DFT results

With DFT-PBEsol, we obtain for a neutral Sc antisite on the Ga site (next to 8 Ga and 4 Hf) in ScHfGa6 [P4/mmm, No. 123] (32-atom host supercell) a density of states within about 0.4 eV of the Fermi level of 0.381 states/eV per atom.
Calculations on Hf2RuSi2 [P4/mbm] with DFT-PBEsol yield a formation energy of -0.93 eV per atom.